short-circuited ZrB<sub>2</sub>(0001)/Zn<sub>0.67</sub>Mg<sub>0.33</sub>O(0001)/ZrB<sub>2</sub>(0001) capacitor with a wurtzite film and Zr-terminated electrodes, thickness 8 cation planes, zigzag-chain ordered alloy (minority cation), AlB<sub>2</sub>-type ZrB<sub>2</sub> electrodes strained to the film's lattice, monodomain; r2SCAN+rVV10 (remark: not checked against measurements; an interface reacted; carriers spilled into the film in r2SCAN+rVV10, so barriers and fields reflect a pinned band edge, not the interface); P<sub>z</sub>(mid-film structure) − P<sub>z</sub>(layered hexagonal) at zero field: 84.9 μC cm⁻²
ferroelectric Pca2_1 Hf<sub>0.5</sub>Zr<sub>0.5</sub>O<sub>2</sub>(001) film sandwiched between Ti-terminated TiN(111) electrodes under short-circuit conditions, 8 cation planes thick, ordered alloy, rock-salt TiN strained to fit the film, abrupt single-domain model, polarization counted from cubic fluorite, with W in place of all the outermost cations and 1 O added for each outermost cation at its top interface, polarized away from the top interface; r2SCAN+rVV10 (remark: not checked against measurements; the film became distorted at an interface); out-of-plane zero-field polarization of the structure at the film center, relative to cubic fluorite: 37.0 μC cm⁻²; electric flux density at the center of the film: 32.2 μC cm⁻²; out-of-plane strain ε<sub>33</sub> at the film's midplane (reference: bulk at the same in-plane lattice): 0.5 %; average out-of-plane polar displacement of cations relative to anions in the bulk: 0.29 Å
a shorted capacitor of wurtzite Al0.86B0.14N (0001) between Ru(0001) electrodes, 8 cation planes thick, ordered alloy with zigzag chains of the rarer cation, hcp Ru strained to fit the film, single domain; r2SCAN+rVV10 (remark: not checked against measurements; an interface reacted); P<sub>z</sub>(mid-film structure) − P<sub>z</sub>(layered hexagonal) at zero field: 140.2 μC cm⁻²; electric flux density at the center of the film: 141.8 μC cm⁻²; out-of-plane strain ε<sub>33</sub> at the film's midplane (reference: bulk at the same in-plane lattice): 0.2 %